Calculated properties

zinc blende gallium arsenide (space group F$\bar{4}$3m, #216), Ga-Se pair (GaAs–SeAs), charge -1, atom: Se with 4 Ga at 2.51 to 2.65 Å, part of the defect
functional: HSE06 ΔSCF on r2SCAN geometries
remark: such values missed their lab check, which had only other elements; one k-point can split like atoms by about 0.3 eV
core-level Se 3d binding-energy shift (relative to Se on As's site at charge +1): -0.59 eV